Calculated properties

Sc$_3$V$_3$Tl$_2$C$_2$ (P$\bar{4}$m2, tetragonal) was studied in PBE, where its lattice constant a equals 4.345 Å, its lattice constant c equals 8.572 Å, its density equals 7.393 g/cm³, its mean distance to the nearest neighbour equals 2.308 Å, its shortest distance from Sc to its first shell of neighbours equals 2.172 Å and its longest distance from Sc to its first shell of neighbours equals 2.250 Å.

Within LDA, HfNb$_3$Si$_4$ (Pm, monoclinic) is found to have an energy of formation of -0.69 eV/atom.

Within HSE06@PBE, ordered Sn$_{0.5}$Si$_{0.5}$O$_2$ (P2, monoclinic) is found to have a calculated band gap of 4.02 eV.

L12 NbCo$_3$ (Pm$\bar{3}$m, cubic) was studied in PBEsol, where its Poisson's ratio (Hill average) equals 0.263, its longitudinal speed of sound in a polycrystal equals 6.878 km/s, its transverse speed of sound in a polycrystal equals 3.903 km/s and its elastic Debye temperature equals 572.3 K.

LiMnPO4 (Pnma) (-2.4% biaxial strain in the (001) plane) was studied in PET-OMat-S (machine-learned potential), where its energy relative to the unstrained cell equals 7.280 meV/atom and its mean in-plane stress, positive in tension equals -4.476 GPa.

Within r2SCAN+SOC, rhombohedral elemental antimony (R$\bar{3}$m, rhombohedral) (started as R-3m) (remark: doubtful) is found to have a density of states within about 0.4 eV of the Fermi level of 0.176 states/eV per atom.

Nb3Mo3C4 (P4mm) (at 7.5 GPa) was studied in LDA, where its density of states within about 0.2 eV of the Fermi level equals 0.483 states/eV per atom.

Within rev-vdW-DF2, ZnGe2Sn3O6 (P4mm) is found to have a volume of 16.5 Å³/atom.